Q: What does r2SCAN give for cubic Ba2LuPO6 (space group Fm-3m, No. 225)?
A: The average volume per atom is 12.6 Å^3/atom.